formula	space group	method	lightness (L*)	redness (a*)	CIE 1976 b* coordinate	chroma (C*_ab)
Co₃Fe	P4/nmm, #129	DFT-r2SCAN	76	2	-2	3
Ni4Ga3Al	P4/mmm	DFT-r2SCAN	71	-7	-2	8
AuPd₂La₂	Cmmm, #65	DFT-r2SCAN	70	5	2	5
ZrCl	R-3m	r2SCAN+rVV10	66	-1	-6	6
BaMgCuGa	R3m	DFT-r2SCAN	74	8	7	11
Sc4Rh2PdAu	R-3m	DFT-r2SCAN	71	13	18	23
V₂LiB₆	P6/mmm, #191	DFT-r2SCAN	82	-4	14	14
SnAgAu₂	Pmmn, #59	DFT-r2SCAN	87	-1	0.00	1
Mg4Pd2In3	C2/m	DFT-r2SCAN	85	2	0.00	2
Hf5Ga6	Cmmm	DFT-r2SCAN	73	2	4	4
Sn₃Pd₄Ca₂Ge	P4̄m2, #115	DFT-r2SCAN	86	-2	20	20
AlNb₂Zr	P4/mmm, #123	DFT-r2SCAN	81	1	0.00	1
Fe2Ni5Al	I4/mmm	DFT-r2SCAN	83	-1	1	1
Zn₉Cu₂Zr	I4₁/amd, #141	DFT-r2SCAN	80	1	2	2
W₅Ti	Cmmm, #65	DFT-r2SCAN	79	2	3	3
InCuSc	Pmma, #51	DFT-r2SCAN	79	1	5	5
Cu8In3Sn	P3m1	DFT-r2SCAN	88	1	2	3
Pd6Ge2P	P-62m	DFT-r2SCAN	81	-2	6	6
BaCu4Zn9	I4/mcm	DFT-r2SCAN	83	-2	1	2
LaNbSi3	P63/mmc	DFT-r2SCAN	76	0.00	0.00	0.00
PdNiCo₂N	P4/mmm, #123	DFT-r2SCAN	77	1	8	8
bcc Nd	Im-3m	DFT-r2SCAN	80	1	0.00	1
Mo₄W₄V	Fmmm, #69	DFT-r2SCAN	80	2	0.00	2
PtPdLa	Cmcm, #63	DFT-r2SCAN	74	2	-2	3